Computed values

ScSbSe2Te (space group R3m), sheet, 3 layers / LDA (remark: doubtful) / E_vac − E_F: 4.03 eV
(100) Ti2BC surface (space group P2_1/m, No. 11), d_slab = 8.7 Å / PBE / E_vac − E_F: 3.14 eV
PbGeC2 (space group P3m1, No. 156), neutral C-on-Ge antisite defect (C_Ge) (site 2 of 2), 32-atom supercell / PBEsol / average outward relaxation of the first-neighbor shell around the defect: -0.148 Å / greatest distance moved by any host atom: 0.553 Å
CuBS2 (space group I-42d, No. 122), substitutional Cl on the S site (Cl_S), site fraction 1/16 / MACE-MPA-0+D3(BJ) (machine-learned potential) / ΔE_sub: 0.66 eV
(001) TiAl2 surface (space group Cmcm, No. 63), d_slab = 9.4 Å / PBEsol / E_vac − E_F: 4.23 eV
CuZr2, (001) film, about 11 Å thick, with Ti for the outermost Zr / PBEsol / electronic density of states near the Fermi level (within about 0.2 eV): 1.024 states/eV per atom / spin polarization near E_F: 9.03 % / max. atomic spin moment m_s: 0.838 μB
Ta2O5 (space group Cmmm, No. 65) / HSE06@PBE / theoretical energy gap: 3.94 eV; vs experiment: Ta2O5 (phase not stated): band gap 4.0 eV
hexagonal GaTe (space group P6_3/mmc, No. 194), substitutional Zn on the Ga site (Zn_Ga), site fraction 1/16 / PET-OMat-S (machine-learned potential) (remark: doubtful: it includes the strain energy of another functional's geometry) / ΔE_sub: 0.40 eV
ZrMoTeO8 (space group P3m1, No. 156), atomically thin sheet, 1 ML / PBE+D3(BJ) (remark: doubtful) / valence band maximum below the vacuum level: 9.03 eV
(100) ordered CoGe0.5Si0.5 surface (space group P2_1, No. 4), d_slab = 13.6 Å / LDA (remark: doubtful: it includes the strain energy of another functional's geometry) / surface energy γ: 1.92 J m⁻²
ordered In0.4Ga0.4Al0.2P (space group Cm, No. 8), substitutional Sn on the In site (Sn_In) (site 1 of 2), site fraction 1/6 / PBE / theoretical maximum bandgap in the neighbourhood of the Fermi energy: 1.203 eV / theoretical HOMO-LUMO gap: 0.000 eV
CdSe, (110) surface slab, ~9 Å thick / PBE / valence band maximum below the vacuum level: 5.72 eV